Computed values

compound  space group  theory  calculated least direct gap [eV]
BaHg(SCN)$_{4}$  I$\bar{4}$  hybrid DFT (HSE06)  3.43